First-principles data

| Crystal | Space group | Functional | Result |
|---|---|---|---|
| Ca2Rh3Ni | R-3m | PET-OMat-S (machine-learned potential) | heat of formation -0.38 eV atom⁻¹ |
| orthorhombic NaTlSSe | I2₁2₁2₁, No. 24 | r²SCAN | effective mass of electrons 0.26 m_e |